Computed values

Compound & Space group & Method & Result \\
\hline
Sr2SeTe & R-3m, no. 166 & r2SCAN & arithmetic mean of the Voigt and Reuss shear moduli 25.71 GPa; Young's modulus (Voigt–Reuss–Hill average) 63.34 GPa; elastic constant C11 71.25 GPa; elastic constant C12 20.15 GPa; elastic constant C13 26.49 GPa \\
cesium potassium beryllium arsenide Cs2K2BeAs2 & R-3m, no. 166 & PET-MAD-S 1.6 (machine-learned potential) & arithmetic mean of the Voigt and Reuss shear moduli 5.31 GPa; Young's modulus (Voigt–Reuss–Hill average) 14.32 GPa; elastic constant C11 27.78 GPa; elastic constant C12 10.72 GPa; elastic constant C13 8.66 GPa; elastic constant C33 30.95 GPa \\
intermetallic MgRh2In & P4/mmm, no. 123 & PET-OMat-S (machine-learned potential) & arithmetic mean of the Voigt and Reuss shear moduli 69.16 GPa; Young's modulus (Voigt–Reuss–Hill average) 177.2 GPa; elastic constant C11 233.8 GPa; elastic constant C12 68.04 GPa; elastic constant C13 101.4 GPa; elastic constant C33 204.3 GPa \\
scandium germanide Sc2Ge & P63/mmc, no. 194 & SevenNet-l3i5 (machine-learned potential) & arithmetic mean of the Voigt and Reuss shear moduli 10.30 GPa; Young's modulus (Voigt–Reuss–Hill average) 29.56 GPa; elastic constant C11 104.4 GPa; elastic constant C12 101.6 GPa; elastic constant C13 43.40 GPa; elastic constant C33 104.7 GPa \\
mercury zinc cadmium selenide Hg2ZnCd3Se6 & P1, no. 1 & PET-OMat-S (machine-learned potential) & arithmetic mean of the Voigt and Reuss shear moduli 16.39 GPa; Young's modulus (Voigt–Reuss–Hill average) 43.84 GPa; highest phonon frequency at q = 0 for the cell used in the calculation 185.9 cm-1; mixing energy relative to HgZn2Se3 and HgCd2Se3 in the Cc structure 3.546 meV atom⁻¹; isotropic Poisson ratio (VRH) 0.337; aggregate compressional wave velocity VP 3.313 km s⁻¹ \\
intermetallic NbVFe & Imma, no. 74 & MACE-MPA-0 (machine-learned potential) & arithmetic mean of the Voigt and Reuss shear moduli 70.98 GPa; Young's modulus (Voigt–Reuss–Hill average) 187.7 GPa; isotropic Poisson ratio (VRH) 0.322; aggregate compressional wave velocity VP 5.902 km s⁻¹; transverse acoustic velocity vT in polycrystalline form 3.025 km s⁻¹; Debye temperature derived from elastic moduli 416.1 K \\
Mg2NaCsSbAs & Imm2, no. 44 & PET-MAD-S 1.6 (machine-learned potential) & arithmetic mean of the Voigt and Reuss shear moduli 12.22 GPa; Young's modulus (Voigt–Reuss–Hill average) 30.73 GPa; highest phonon frequency at q = 0 for the cell used in the calculation 330.5 cm-1; mixing energy relative to CsNaMg2Sb2 and CsNaMg2As2 in the P4mm structure 6.672 meV atom⁻¹; isotropic Poisson ratio (VRH) 0.257; aggregate compressional wave velocity VP 3.258 km s⁻¹ \\
Hg6Se5S & C2, no. 5 & MACE-MPA-0+D3(BJ) (machine-learned potential) & arithmetic mean of the Voigt and Reuss shear moduli 12.75 GPa; Young's modulus (Voigt–Reuss–Hill average) 33.50 GPa; highest phonon frequency at q = 0 for the cell used in the calculation 299.7 cm-1; mixing energy relative to HgSe and HgS in the P3221 structure 1.738 meV atom⁻¹; isotropic Poisson ratio (VRH) 0.313; aggregate compressional wave velocity VP 2.322 km s⁻¹ \\